{"formula": "Sc5SbTe5", "sg": "C2/m", "xc": "r²SCAN", "modulus of elasticity in shear [GPa]": 36, "E [GPa]": 90}
{"formula": "Mo3S7Cl4", "sg": "P21/c", "xc": "r2SCAN+rVV10", "modulus of elasticity in shear [GPa]": 8, "E [GPa]": 22}
{"formula": "Pb₂O₃ (lead sesquioxide)", "sg": "P2₁/c", "xc": "r2SCAN+rVV10", "modulus of elasticity in shear [GPa]": 39, "E [GPa]": 101}
{"formula": "La-123 (La-123)", "xc": "r2SCAN+rVV10", "modulus of elasticity in shear [GPa]": 65, "E [GPa]": 168}
{"formula": "CuInSnSe₄", "sg": "I4̄", "xc": "r2SCAN+rVV10", "modulus of elasticity in shear [GPa]": 19, "E [GPa]": 49}
{"formula": "Hf₃Zr₅N₈", "sg": "R3̄m", "xc": "LDA", "modulus of elasticity in shear [GPa]": 172, "E [GPa]": 430}
{"formula": "TiTaN", "sg": "P3m1", "xc": "r²SCAN", "modulus of elasticity in shear [GPa]": 134, "E [GPa]": 341}
{"formula": "Ni₅B₂", "sg": "C2/c", "xc": "r²SCAN", "modulus of elasticity in shear [GPa]": 86, "E [GPa]": 232}
{"formula": "Mn₆Si₂B", "sg": "P6̄2m", "xc": "r²SCAN", "modulus of elasticity in shear [GPa]": 104, "E [GPa]": 247}
{"formula": "RbAg₂SbS₄", "sg": "P3₂21", "xc": "r2SCAN+rVV10", "modulus of elasticity in shear [GPa]": 14, "E [GPa]": 38}
{"formula": "Ti₂ZnAl₃", "sg": "Cmmm", "xc": "r²SCAN", "modulus of elasticity in shear [GPa]": 87, "E [GPa]": 210}
{"formula": "Fe₃CoGa", "sg": "Cm", "xc": "r²SCAN", "modulus of elasticity in shear [GPa]": 79, "E [GPa]": 204}
{"formula": "Sc8NiIn23", "sg": "P4/mmm", "xc": "r²SCAN", "modulus of elasticity in shear [GPa]": 35, "E [GPa]": 90}
{"formula": "Cd₂Si₂BiP₃", "sg": "C2", "xc": "r2SCAN+rVV10", "modulus of elasticity in shear [GPa]": 32, "E [GPa]": 84}
{"formula": "Ca₃Ni₆SiB₂", "sg": "R3̄m", "xc": "r²SCAN", "modulus of elasticity in shear [GPa]": 60, "E [GPa]": 153}
{"formula": "orthorhombic perovskite SmRhO₃", "xc": "r²SCAN", "modulus of elasticity in shear [GPa]": 74, "E [GPa]": 199}
{"formula": "NaLaOsH₆", "sg": "F4̄3m", "xc": "r²SCAN", "modulus of elasticity in shear [GPa]": 36, "E [GPa]": 90}
{"formula": "ScNbGe", "sg": "I4/mmm", "xc": "r²SCAN", "modulus of elasticity in shear [GPa]": 44, "E [GPa]": 117}
{"formula": "Cu₃V₄O₁₂", "sg": "Im3̄", "xc": "r²SCAN", "modulus of elasticity in shear [GPa]": 127, "E [GPa]": 325}
{"formula": "Mn₃Co₃Ga₂", "sg": "Pmmm", "xc": "r²SCAN", "modulus of elasticity in shear [GPa]": 58, "E [GPa]": 147}
{"formula": "LuScO₃ (lutetium scandate)", "sg": "Ibca", "xc": "r2SCAN+rVV10", "modulus of elasticity in shear [GPa]": 80, "E [GPa]": 208}
{"formula": "ZnZrNb₂O₈", "sg": "C2/c", "xc": "r²SCAN", "modulus of elasticity in shear [GPa]": 58, "E [GPa]": 153}
{"formula": "Na₅H₇Se₄O₁₈", "sg": "P1̄", "xc": "r²SCAN", "modulus of elasticity in shear [GPa]": 18, "E [GPa]": 45}
{"formula": "AgCdF₆", "sg": "P1̄", "xc": "r2SCAN+rVV10", "modulus of elasticity in shear [GPa]": 15, "E [GPa]": 41}